Pd$_5$MnCo$_6$Fe$_4$ in P$\bar{1}$, #2 by BEEF-vdW (remark: doubtful: it includes the strain energy of another functional's geometry) → formation energy 0.09 eV/atom